Computed values

Formula, Theory, Optical depth of the first electron [eV], Binding energy [eV]
three-coordinate oxygen vacancy neighboring titanium and magnesium in the polar HfO2 polymorph at a relative chemical potential Δμ(O) of −4.5 eV, HSE06, 3.78, 1.95